{"compound": "amorphous In-Ga-Zn-O (In:Ga:Zn = 1:2:1)", "system": "Ga atom (bonded to 4 O; 3.05 Å from the defect) at an O vacancy holding one H (charge +1; as H on metal; the missing O was bonded to 1 In and 2 Ga; nearest metals Ga at 1.8 Å, In at 2.3 Å, Zn at 2.8 Å, Zn at 2.8 Å and Zn at 3.1 Å)", "method": "r2SCAN", "remark": "not checked against measurements; a learned potential made the glass; without the cell's charged background, about 0.2 eV higher per unit of positive charge; with the core hole its sign may differ", "initial-state Ga 1s binding-energy shift (relative to its element's mean in the defect-free film) [eV]": -0.12, "initial-state Ga 1s binding-energy shift (relative to the same atom without the defect) [eV]": 0.06}
{"compound": "amorphous GaZnO_x (Ga/Zn = 5/1)", "system": "Ga atom (bonded to 4 O; 3.69 Å from the defect) at interstitial H (charge -1; as a hydroxyl; nearest metals Ga at 2.5 Å, Ga at 2.8 Å, Ga at 2.8 Å, Ga at 2.8 Å and Zn at 3.2 Å)", "method": "r2SCAN", "remark": "not checked against measurements; a learned potential made the glass; metals trap two of the electrons; without the cell's charged background, about 0.2 eV higher per unit of positive charge; with the core hole its sign may differ", "initial-state Ga 1s binding-energy shift (relative to its element's mean in the defect-free film) [eV]": -0.03, "initial-state Ga 1s binding-energy shift (relative to the same atom without the defect) [eV]": -0.08}